DFT results

* interstitial H in amorphous In-Ti-O with an In/Ti atomic ratio of 5/1, realization no. 5 of the 155-atom cell: DD-PBE0 (remark: a learned potential made the glass; the activation energy is too high, to judge by measurements on In-Ga-Zn oxides) long-range Em from the lowest-energy site in the +1 charge state 1.29 eV
* interstitial H in amorphous In-Si-Zn oxide (In:Si:Zn = 3:1:2), 145-atom sample no. 2: HSE06 (relaxed in HSE06) (remark: a learned potential made the glass; the activation energy is too high, to judge by measurements on In-Ga-Zn oxides) long-range Em from the lowest-energy site in the +1 charge state 1.42 eV